Computed values

Zn₅STe₄ [#8], substitutional indium impurity at the zinc site (In_Zn) (next to 4 Te), 1 in 25 / DFT-LDA / calculated widest band gap in the vicinity of the Fermi level 0.758 eV / calculated electronic gap between occupied and empty levels 0.000 eV
K₂TeBr₄I₂ [#12], neutral iodine vacancy (V_I), 36-atom cell, from the pure elements / PBEsol+D3(BJ) (remark: doubtful: it includes the strain energy of another functional's geometry) / ΔEf 2.04 eV
Cs3PSeS2 [Cm] / HSE06 hybrid DFT / V/N 37.2 A^3/atom
KAt [Fm-3m], neutral H interstitial, 32-atom cell / r2SCAN+D3(BJ) / total magnetic moment per cell 1 Bohr magnetons / maximum site-projected spin moment 0.721 Bohr magnetons
BaSrCa₂Sb₂O [#44] / HSE06 hybrid DFT / calculated bandgap 1.35 eV
AgCo₂GaF₈ [#65], substitutional zinc impurity at the silver site (Zn_Ag), 1 in 4 / r2SCAN meta-GGA (remark: not the ground state) / total magnetic moment per cell 23 Bohr magnetons / maximum site-projected spin moment 2.607 Bohr magnetons
MoCr(110) surface [#221], 10.5 Å film / HSE06 hybrid DFT / workfunction 4.73 eV
CaPb₂O₂Cl₂, free-standing 2D crystal / r2SCAN meta-GGA / E_vac − E_CBM 2.81 eV
YAgSSe(100) surface [#4], 12.5 Å film / HSE06 hybrid DFT / calculated direct band gap 2.469 eV
double perovskite Ca₂OsInO₆, neutral oxygen vacancy (V_O) (next to 1 Ca, 1 In and 1 Os), 40-atom cell / DFT-LDA (remark: not the ground state) / total magnetic moment per cell 11.95 Bohr magnetons / maximum site-projected spin moment 1.881 Bohr magnetons
SrPd₂InSi(100) surface [#129], 8.7 Å film / r2SCAN meta-GGA / specific surface energy 0.94 J/m²
EuI₂ [#61], neutral iodine vacancy (V_I) (3-fold site), 24-atom cell, I-rich / r2SCAN meta-GGA / ΔEf 3.89 eV
Cr₂Ag₂SbS₆(010) surface [#12], 5.4 Å film / TM (remark: doubtful: it includes the strain energy of another functional's geometry) / specific surface energy 0.72 J/m²
pseudobrookite-type Sc₂TiO₅ / HSE03 / calculated bandgap 4.73 eV
VZnGa₂(100) surface [#119], 9.1 Å film / DFT-LDA / DOS near EF (about ±0.2 eV) 0.764 states/eV per atom / spin polarization P close to the Fermi level -1.43 % / maximum site-projected spin moment 1.703 Bohr magnetons
RhSbS [P213], (001) surface, 9.0 Å film / HSE06 hybrid DFT / mean distance to the closest neighbouring atom 2.385 Å / extent of the slab's atomic coordinates along the surface normal 7.491 Å / shortest interatomic distance 2.251 Å